Simulation summary

1. V12Fe3Ni (space group Pmmm): r2SCAN mean Bader charge (V) 0.49 e, mean Bader charge (Fe) -1.47 e, mean Bader charge (Ni) -1.54 e
2. Ba<sub>5</sub>GaBr<sub>5</sub> (space group No. 12): r2SCAN+rVV10 mean Bader charge (Ba) 1.30 e, mean Bader charge (Ga) -2.19 e, mean Bader charge (Br) -0.87 e
3. Mg5Zn4Ga (space group P4/mmm): r2SCAN mean Bader charge (Mg) 1.54 e, mean Bader charge (Zn) -1.54 e, mean Bader charge (Ga) -1.55 e
4. CsRb2Cu2Cl6 (space group C2/m): r2SCAN+U+rVV10 mean Bader charge (Cs) 0.87 e, mean Bader charge (Rb) 0.87 e, mean Bader charge (Cu) 0.79 e, mean Bader charge (Cl) -0.70 e
5. Ca<sub>2</sub>TiPt<sub>4</sub>Si<sub>3</sub> (space group No. 115): r2SCAN mean Bader charge (Ca) 1.42 e, mean Bader charge (Ti) 1.45 e, mean Bader charge (Pt) -1.55 e, mean Bader charge (Si) 0.64 e
6. Hg2ZnF8 (space group P-1): r2SCAN+rVV10 mean Bader charge (Hg) 1.63 e, mean Bader charge (Zn) 1.61 e, mean Bader charge (F) -0.61 e
7. Ra<sub>2</sub>ScIrO<sub>6</sub> (space group No. 225): r2SCAN mean Bader charge (Ra) 1.62 e, mean Bader charge (Sc) 2.07 e, mean Bader charge (Ir) 1.98 e, mean Bader charge (O) -1.22 e
8. Ni<sub>5</sub>RhIn<sub>3</sub>Sn<sub>3</sub> (space group No. 25): r2SCAN mean Bader charge (Ni) -0.32 e, mean Bader charge (Rh) -0.80 e, mean Bader charge (In) 0.37 e, mean Bader charge (Sn) 0.43 e
9. HfPd<sub>9</sub>Ag<sub>2</sub> (space group No. 123): r2SCAN mean Bader charge (Hf) 1.88 e, mean Bader charge (Pd) -0.24 e, mean Bader charge (Ag) 0.15 e
10. Y<sub>3</sub>Si<sub>4</sub> (space group No. 63): r2SCAN mean Bader charge (Y) 1.56 e, mean Bader charge (Si) -1.17 e
11. Cd<sub>4</sub>Te<sub>3</sub>S (space group No. 25): r2SCAN+rVV10 mean Bader charge (Cd) 0.69 e, mean Bader charge (Te) -0.61 e, mean Bader charge (S) -0.93 e
12. Sr<sub>6</sub>YSc(BO<sub>3</sub>)<sub>6</sub> (space group No. 148): r2SCAN mean Bader charge (Sr) 1.66 e, mean Bader charge (Y) 2.30 e, mean Bader charge (Sc) 2.13 e, mean Bader charge (B) 2.39 e, mean Bader charge (O) -1.60 e
13. Ba<sub>2</sub>AgO<sub>3</sub> (space group No. 71): r2SCAN mean Bader charge (Ag) 0.74 e, mean Bader charge (Ba) 1.52 e, mean Bader charge (O) -1.26 e
14. Ni6SiS2 (space group I4mm): r2SCAN mean Bader charge (Ni) 0.13 e, mean Bader charge (Si) 0.47 e, mean Bader charge (S) -0.64 e
15. marcasite-type ruthenium diarsenide (space group No. 58): r2SCAN mean Bader charge (Ru) 0.04 e, mean Bader charge (As) -0.02 e
16. Zr2Cu5Zn5 (space group Pmmm): r2SCAN mean Bader charge (Zr) 1.57 e, mean Bader charge (Cu) -0.47 e, mean Bader charge (Zn) -0.15 e
17. Sc<sub>2</sub>TiGaN (space group No. 123): r2SCAN mean Bader charge (Sc) 1.49 e, mean Bader charge (Ti) 1.12 e, mean Bader charge (Ga) -2.04 e, mean Bader charge (N) -2.06 e
18. SrHf15O31 (space group P1): r2SCAN mean Bader charge (Sr) 1.58 e, mean Bader charge (Hf) 2.72 e, mean Bader charge (O) -1.37 e
19. C<sub>16</sub>H<sub>17</sub>NO<sub>3</sub> (space group No. 2): r2SCAN+rVV10 mean Bader charge (C) 0.25 e, mean Bader charge (H) 0.06 e, mean Bader charge (O) -1.21 e, mean Bader charge (N) -1.31 e
20. MgHf (space group P-3m1): r2SCAN mean Bader charge (Mg) 0.59 e, mean Bader charge (Hf) -0.59 e
21. Ca<sub>2</sub>LaPt<sub>2</sub> (space group No. 11): r2SCAN mean Bader charge (Ca) 1.25 e, mean Bader charge (La) 1.48 e, mean Bader charge (Pt) -1.99 e
22. Fe<sub>2</sub>Pd<sub>2</sub>Au (space group No. 12): r2SCAN mean Bader charge (Fe) 0.70 e, mean Bader charge (Pd) -0.40 e, mean Bader charge (Au) -0.61 e
23. Fr2KCuF6 (space group Fm-3m): r2SCAN mean Bader charge (Fr) 0.94 e, mean Bader charge (K) 0.89 e, mean Bader charge (Cu) 1.74 e, mean Bader charge (F) -0.75 e
24. LiSr<sub>3</sub>As<sub>2</sub>H (space group No. 62): r2SCAN mean Bader charge (Li) 0.85 e, mean Bader charge (Sr) 1.41 e, mean Bader charge (As) -2.13 e, mean Bader charge (H) -0.80 e
25. C24H24B2O6 (space group P-1): r2SCAN+rVV10 mean Bader charge (C) 0.09 e, mean Bader charge (H) 0.04 e, mean Bader charge (B) 2.25 e, mean Bader charge (O) -1.30 e
26. Pt<sub>9</sub>ZnGa<sub>2</sub> (space group No. 123): r2SCAN mean Bader charge (Pt) -0.31 e, mean Bader charge (Zn) 0.81 e, mean Bader charge (Ga) 1.00 e
27. Mg<sub>2</sub>Cr<sub>3</sub>TiS<sub>8</sub> (space group No. 166): r2SCAN mean Bader charge (Mg) 1.67 e, mean Bader charge (Cr) 1.43 e, mean Bader charge (Ti) 1.76 e, mean Bader charge (S) -1.18 e
28. LiTl<sub>2</sub>Np<sub>3</sub>O<sub>12</sub> (space group No. 166): r2SCAN mean Bader charge (Li) 0.91 e, mean Bader charge (Tl) 0.88 e, mean Bader charge (Np) 2.97 e, mean Bader charge (O) -0.97 e
29. CaCoNiB2 (space group I-4m2): r2SCAN mean Bader charge (Ca) 1.40 e, mean Bader charge (Co) -0.11 e, mean Bader charge (Ni) -0.18 e, mean Bader charge (B) -0.55 e
30. KTiPSe<sub>5</sub> (space group No. 12): r2SCAN+rVV10 mean Bader charge (K) 0.84 e, mean Bader charge (Ti) 1.72 e, mean Bader charge (P) 0.50 e, mean Bader charge (Se) -0.61 e
31. YbMg<sub>2</sub>RuH<sub>8</sub> (space group No. 164): r2SCAN mean Bader charge (Yb) 1.56 e, mean Bader charge (Mg) 1.67 e, mean Bader charge (Ru) -0.36 e, mean Bader charge (H) -0.57 e
32. Sc<sub>3</sub>CoAl (space group No. 12): r2SCAN mean Bader charge (Sc) 1.14 e, mean Bader charge (Co) -2.83 e, mean Bader charge (Al) -0.61 e